When N on O's site near the interface of amorphous Al2O3 on amorphous InGaZn4O7 (0.3 Å into the amorphous Al2O3 from interface 1) is calculated with HISS (remark: one site in one model; shallow levels aren't counted; includes a wider rearrangement of the stack; a more oxidized form may be more stable; a charge that is stable in HSE06 wasn't tried in r2SCAN), the stable charge state q at EF = EV (amorphous InGaZn4O7) is 5 e and the defect charge state with the Fermi level at the conduction band edge of amorphous InGaZn4O7 is -1 e.
When Zn substituting for Hf near the a-HfO2/a-InGaZn4O7 interface (distance to interface 2 = 1.0 Å, in a-HfO2, O coordination number 7) is calculated with r2SCAN (remark: one site in one model; shallow levels aren't counted; includes a wider rearrangement of the stack), the stable charge state q at EF = EV (amorphous InGaZn4O7) is 1 e and the defect charge state with the Fermi level at the conduction band edge of amorphous InGaZn4O7 is -2 e.